First-principles data

Pd2NiIn [Fm-3m], (2 1 1) facet, spin-restricted by DFT-PBEsol => surface formation energy 1.61 J/m²
BiRhRuO6 [P21/m], spin-restricted by r²SCAN+rVV10 => formation energy per atom -1.09 eV per atom
HfNb2O5 [P-1] by DFT-r2SCAN => cell volume per atom 13.7 Å3/atom
FeNbO2F4 [Pc] by r²SCAN+U+rVV10 => formation energy per atom -2.87 eV per atom
FeIrSi [Pnma] by DFT-r2SCAN => shear modulus G 69 GPa, elastic modulus (E) 187 GPa
PtO(NO3)2 [I-4] by r²SCAN+rVV10 => net spin moment 0.00 μ_B/atom
antifluorite Rh2P, (1 1 1) facet by DFT-PBEsol => surface formation energy 1.87 J/m²
Sc2NbO5 [Cmcm] by DFT-r2SCAN (remark: the magnetic order is undecided) => net spin moment 0.00 μ_B/atom
Cs4LiInSn3 [Cc] by DFT-r2SCAN => cell volume per atom 44.6 Å3/atom
high-cristobalite AlPO4 by DFT-r2SCAN => net spin moment 0.00 μ_B/atom
NiNbF8 [P-1] by r²SCAN+U+rVV10 => theoretical density 3.87 g/cc, energy relative to competing phases 22 meV/atom
TiV2O4 [Cm] by r²SCAN+U => theoretical density 4.58 g/cc, energy relative to competing phases 45 meV/atom
GeRuO3 [P21/c] by DFT-r2SCAN => formation energy per atom -1.37 eV per atom
ReRu2OsIr4 [Amm2] by DFT-r2SCAN => net spin moment 0.00 μ_B/atom
Y2HfO5 [Pnma] by DFT-r2SCAN => cell volume per atom 14.2 Å3/atom
Cs3Ba2Be3F13 [P63/m] by DFT-HSE06 => calculated lowest direct bandgap 7.75 eV
NiCu6Sn [C2/m] by DFT-r2SCAN => theoretical density 9.17 g/cc, energy relative to competing phases 20 meV/atom, cohesive energy (E_coh) 3.94 eV per atom, density of states at the Fermi level 0.35 per eV per atom
Co3Ge [P4/mmm] by r²SCAN with spin-orbit coupling in second variation => orbital magnetic moment of the most magnetic atom (r2SCAN) 0.071 μ_B
ScHg2Sn [P4/mmm], (101) surface by r²SCAN+rVV10 => electron work function 4.46 eV
Sr2TeO5 [I-4] by DFT-r2SCAN => cell volume per atom 16.3 Å3/atom
ScAuSn4 [R3m] by DFT-PBEsol => net spin moment 0.00 μ_B/atom
VPd6Ga [P4/mmm] by DFT-r2SCAN => shear modulus G 63 GPa, elastic modulus (E) 169 GPa
KFe4N4 [Cmmm] by DFT-r2SCAN => maximum local magnetic moment 2.42 μ_B, μ0M 0.00 T, spin polarization ratio at the Fermi energy (absolute value) 0.00 %, energy advantage of parallel spin alignment over the best alternative arrangement -146.4 meV per magnetic atom
SrNb2O5 [Pmmm] by DFT-r2SCAN => theoretical density 5.60 g/cc, energy relative to competing phases 227 meV/atom, cohesive energy (E_coh) 6.41 eV per atom, density of states at the Fermi level 0.23 per eV per atom